We ran PBE+D3(BJ) on As1 B1 In1 N1 (P-6m2) and found that its ρ_calc is 4.877 g/cm³, its mean NN distance is 2.013 Å, its a-axis lattice constant is 3.487 Å, its c lattice constant is 6.936 Å and its mean In-site bond distance (CN = 3) is 2.013 Å.
We ran PET-OMat-S (machine-learned potential) on As1 B1 In1 Sb1 (R3m) (remark: without LO-TO splitting) and found that its top zone-centre optical mode is 656 cm⁻¹.